Q: What does PBEsol give for a ScAg₄(1 1 0) slab in I4/m (thickness t = 13.8 Å)?
A: The near-Fermi-level density of states (DOS, window half-width ≈ 0.2 eV) is 0.559 states/eV per atom.

Q: What does MS0 give for a neutral Ge self-interstitial in BaGaGeH in P3m1 (36-atom cell, μ_i = μ_i(pure element)) (remark: doubtful: it includes the strain energy of another functional's geometry)?
A: The E_f is 3.7 eV.